DFT results

formula & symmetry & system & method & remark & result \\
\hline
(11-20) wurtzite MgSe surface & - & 8.4 Å thick film & DFT-r2SCAN & - & CBM depth below vacuum 3.06 eV \\
(100) Cu2Sb-type MnAlGe surface & P4/nmm & 9.6 Å thick film & DFT (LDA) & - & net spin moment 0.79 μ_B/atom \\
(110) zinc-blende SnGe surface & - & 4.3 Å thick hydrogen-passivated film & DFT-PBEsol & - & film thickness t between the outermost non-hydrogen atom centers 2.107 Å; smallest separation between two non-hydrogen atoms 2.607 Å \\
(010) wolframite InTaO$_{4}$ surface & - & 11.6 Å thick film & optB86b-vdW & doubtful: it includes the strain energy of another functional's geometry & surface energy 1.03 J m⁻² \\
güggenite (MgCu$_{2}$O$_{3}$) & - & (100) surface plane, 8.1 Å thick film & DFT-PBE & - & surface energy 0.65 J m⁻² \\
antiperovskite Sr$_{3}$PbO & Pm-3m & - & PBE+D3(BJ) & - & formation energy per atom -1.53 eV/atom \\
(100) Ti$_{5}$NbN$_{6}$ surface & C2/m & 19.1 Å thick film & rev-vdW-DF2 & - & electronic density of states near the Fermi level (within about 0.2 eV) 0.433 states/eV per atom \\
(010) ZrTiN surface & Cmmm & 11.5 Å thick film & DFT-PBE & - & workfunction 3.32 eV \\